DFT results

Task: estimate the RPBE ΔSCF on r2SCAN+rVV10 geometries result for a surface Ta atom (bonded to 3 N, and to Cl and Hf of the adsorbate; level with the adsorbate-free surface's top heavy atom; one of 2 alike) beside reacted HfCl4 (split into Cl2Hf (on Ta) and 2 × Cl (on Ta)) on bare θ-TaN(0001), ending in Ta (coverage 1.12 per nm²) (remark: its lab check passed, but had no case like this; the surface is metastable, as it has a lower form; other products may be lower).
Answer: Ta 4f7/2 relative binding energy (substrate line set to zero) -0.96 eV